Calculated properties

## cubic TiWTaAl (space group #216)
DFT (PBE) results
volume: 16.4 Å³/atom